[DFT (PBEsol)] trigonal CsMnFeCl₆ (P3̄1c) (remark: not the ground state): E_f = -1.18 eV per atom
[r2SCAN meta-GGA] orthorhombic LiMgIr₄Sn₄ (Pmm2): maximum first-shell bond length around magnesium = 3.280 Å